Calculated properties

Sn on Ga's site next to a vacancy of Ga in InGaZnO4 in P2/m (with its cations ordered, net spin 2 μB at charge 0 and 1 μB at charge -1) was studied in HSE06 + one-dimensional multiphonon theory (remark: one charge is never the lowest (negative U); the spin is unsure; the carrier changes its orbital on the way; from an extrapolated curve; such values missed their lab check badly, and real capture can be far faster), where its electron capture cross-section σn at room temperature via direct multiphonon emission, defect charge q = 0 before capture equals 2.8e-17 cm², its electron capture cross-section σn at 150 K via direct multiphonon emission, defect charge q = 0 before capture equals 1.1e-17 cm², its electron capture cross-section σn at 450 K via direct multiphonon emission, defect charge q = 0 before capture equals 5e-17 cm², its Cn (300 K, direct multiphonon capture, defect charge q = 0 before capture) equals 6.6e-10 cm³/s and its thermal activation energy of σn near 300 K, electron capture at q = 0 equals 0.04 eV.

A Mg-on-Si substitution neighboring a C-on-Si antisite defect in 4H-SiC in P6_3mc (kk configuration on Si sites, total magnetic moment 1 μ_B for q = -1 and 0 μ_B for q = -2) was studied in DD-r2SCAN + one-dimensional multiphonon theory with HSE06 coupling (remark: from an extrapolated curve; other routes probably dominate; such values missed their lab check badly, and real capture can be far faster), where its hole capture cross-section σp at room temperature via direct multiphonon emission, defect charge q = -2 before capture equals 1.8e-18 cm².

Within HSE06 + one-dimensional multiphonon theory, a Ta-on-Hf substitution neighboring a Sn-on-Hf substitution in monoclinic HfO2 (total spin moment of 1 μB in the 0 charge state and 0 μB in the -1 charge state) (remark: one charge is never the lowest (negative U); such values missed their lab check badly, and real capture can be far faster) is found to have an electron capture cross-section σn at room temperature via direct multiphonon emission, defect charge q = 0 before capture of 2.8e-15 cm², an electron capture cross-section σn at 150 K via direct multiphonon emission, defect charge q = 0 before capture of 2.2e-15 cm², an electron capture cross-section σn at 450 K via direct multiphonon emission, defect charge q = 0 before capture of 4.1e-15 cm², a Cn (300 K, direct multiphonon capture, defect charge q = 0 before capture) of 2.7e-08 cm³/s and a thermal activation energy of σn near 300 K, electron capture at q = 0 of 0.02 eV.

An interstitial H atom neighboring a Hf-on-Al substitution in alpha-Al2O3 in R-3c (total spin moment of 0 μB in the 0 charge state and 1 μB in the -1 charge state) was studied in HISS + one-dimensional multiphonon theory with HSE06 coupling (remark: from an extrapolated curve; such values missed their lab check badly, and real capture can be far faster), where its electron capture cross-section σn at room temperature via direct multiphonon emission, defect charge q = 0 before capture equals 5.1e-16 cm².

Within DD-r2SCAN + one-dimensional multiphonon theory with HSE06 coupling, an Au-on-Ti substitution in rutile TiO2 (total spin moment of 0 μB in the -1 charge state and 1 μB in the -2 charge state) (remark: depends on the cell's size; a lower state was found; from an extrapolated curve; such values missed their lab check badly, and real capture can be far faster) is found to have an electron capture cross-section σn at room temperature via direct multiphonon emission, defect charge q = -1 before capture of 9.7e-15 cm².

A N vacancy defect neighboring a C-on-Si substitution in beta-Si3N4 (at the N site with 3 Si neighbors (average distance 1.74 Å), spin moment 1 μB in the 0 charge state and 0 μB in the -1 charge state, with the 0 charge state in a metastable structure) was studied in HISS + one-dimensional multiphonon theory with HSE06 coupling (remark: from an extrapolated curve; other routes probably dominate; such values missed their lab check badly, and real capture can be far faster), where its hole capture cross-section σp at room temperature via direct multiphonon emission, defect charge q = -1 before capture equals 1.1e-23 cm².

Within HISS + one-dimensional multiphonon theory with HSE06 coupling, substitutional Se neighboring substitutional Al in diamond cubic Si in Fd-3m (total spin moment of 0 μB in the +1 charge state and 1 μB in the 0 charge state) (remark: from an extrapolated curve; other routes probably dominate; such values missed their lab check badly, and real capture can be far faster) is found to have an electron capture cross-section σn at room temperature via direct multiphonon emission, defect charge q = +1 before capture of 9.2e-15 cm².